Computed values

AlN with an amorphous structure, one Kr atom, guest at the saddle point, in the migration bottleneck of one glass model, centred 1.99 Å from the nearest atom before gas insertion, tightest contact Kr to Al 2.35 Å by r²SCAN+rVV10 (remark: a learned potential made the glass; bonds of the glass change; a lower path may be missing) => net atomic charge on Kr (Bader) -0.22 e, maximum host-atom displacement 0.59 Å, ΔE_strain of the amorphous host 2.68 eV
gaseous CuCp(NH3), name: ammine(cyclopentadienyl)copper by binary-encounter-Bethe (BEB) theory on Hartree-Fock orbitals with an ωB97M-V threshold (remark: not checked against measurements; Hartree-Fock's electronic state may differ from DFT's) => electron collisional ionisation rate coefficient in a Maxwellian plasma with kT_e = 2 eV 1.7e-15 m³/s, electron collisional ionisation rate coefficient in a Maxwellian plasma with kT_e = 3 eV 7.6e-15 m³/s, electron collisional ionisation rate coefficient in a Maxwellian plasma with kT_e = 5 eV 3.3e-14 m³/s, electron collisional ionisation rate coefficient in a Maxwellian plasma with kT_e = 10 eV 1.3e-13 m³/s